Task: estimate the PBE0 result for As_Sb in Cs2K2ZnSb2 [R-3m] (substitution level 1/8).
Answer: calculated widest band gap in the vicinity of the Fermi level 2.120 eV and calculated energy gap between occupied and unoccupied states 2.120 eV

Task: estimate the DFT (PBEsol) result for SrPdSb(11-20) surface [P63/mmc] (slab thickness = 4.5 Å).
Answer: density of states within about 0.4 eV of the Fermi energy 0.757 states/eV per atom